First-principles data

optB88-vdW//rev-vdW-DF2 predicts that bond cleavage in HCOOH* to yield CHOH* and O* on Ir(111) with an acetylacetonate adlayer of 3.1 ligands nm⁻² (1.61 nm² cell, acac: acetylacetonate) (remark: the same calculation in rev-vdW-DF2 missed its lab check on clean surfaces' barriers; the layer has a lower arrangement that the search missed; counts from the reactant's rearranged layer; the top may be too high, as its layer is in a higher form than the reactant's; the search may have missed a lower arrangement of the layer; it binds differently on the clean surface; the clean surface's cell may differ in width) has a transition-state destabilisation relative to the clean surface, both energies referenced to the gas (positive = less stable) of 0.95 eV.

r2SCAN+rVV10//rev-vdW-DF2 predicts that the surface reaction Ru(acac)2(CO)2* -> Ru(acac)(CO)2* + acac* on the (10-15) surface of Ru precovered with 5.9 O per nm² (1.69 nm² cell, acac: acetylacetonate) (remark: the same calculation in rev-vdW-DF2 missed its lab check on clean surfaces' barriers; the layer rearranges into a higher form than its reference, and a lower one may exist; the search may have missed a lower arrangement of the layer; the clean surface was searched harder than the layer; DFT didn't follow the whole path; the clean surface's value is doubtful; it binds differently on the clean surface) has a transition-state destabilisation relative to the clean surface, both energies referenced to the gas (positive = less stable) of 2.92 eV.